Compound  Symmetry  Method  Result
MgZn4S3Se2  R3m  GGA-PBEsol  static dielectric constant 9
Ba8SbAs3  #38  r2SCAN+SOC  formation energy from the elements -1.1 eV atom⁻¹